{"formula": "cubic Si", "sg": "Fd3̄m, cubic", "case": "copper interstitial at the 90° Shockley partial, Burgers vector 1/6⟨112⟩, line along ⟨110⟩, glide plane (111), core structure: glide set, with the single-period reconstruction, one defect per 15.4 Å of line", "xc": "r2SCAN meta-GGA", "remark": "this method missed its lab check; the clean core has a lower form, which was corrected for", "binding energy to the dislocation in charge state +1 (positive = attractive) [eV]": 0.43, "binding energy to the dislocation in charge state 0 (positive = attractive) [eV]": 0.75, "binding energy to the dislocation in charge state -1 (positive = attractive) [eV]": 0.99}